Calculated properties

* transition state for conversion of GeH2Cl2 and H2 into GeH3Cl and HCl by homogeneous vapor-phase protonolysis, reaction path with spin multiplicity 1: ωB97X-D3(BJ) Ge-Cl distance (breaking bond) 2.55 Å, Ge-Cl Mayer bond order (breaking bond) 0.53, H-H distance (breaking bond) 0.90 Å, H-H Mayer bond order (breaking bond) 0.49, Ge-H distance (forming bond) 1.78 Å, Ge-H Mayer bond order (forming bond) 0.40